The (001) surface of TiNi4P2 (space group P42/mnm) (8.8 Å film) was studied in HSE06, where its work function φ equals 4.75 eV.
MgRh₃In₂(101̄0) (space group P3̄m1) (thickness t = 7.7 Å) was studied in r²SCAN+SOC, where its work function φ equals 4.36 eV.
Within HSE06, Ti₃Ga(100) (space group Pmmn) (thickness t = 4.6 Å) is found to have a work function φ of 4.55 eV.
A (101̄0) thin film of RhIn₂ (thickness ~13 Å, Al replacing the outermost In atoms) was studied in r²SCAN, where its work function φ equals 4.40 eV.
Ir₄Ni(0001) (space group R3̄m) (thickness t = 10.7 Å) was studied in r²SCAN, where its work function φ equals 5.53 eV.
A (101) film of Ca2LaAu2 (about 8 Å thick (on the ordered crystal's own axes), with Mg for the outermost Ca) was studied in rMS-RPBEl, where its work function φ equals 2.94 eV.
Within r²SCAN+SOC, the (001) surface of YbB12 (space group Fm-3m) (7.5 Å film) is found to have a work function φ of 5.14 eV. As measured, YbB12 (phase not stated) has a work function of 4.2 eV (compact sample, effective value at 1900 K, thermionic emission).
Within HSE06, Ca₂Pd(101̄0) (space group P6̄2m) (thickness t = 20.5 Å) (remark: doubtful: this k-mesh is coarse for a metal) is found to have a work function φ of 2.57 eV.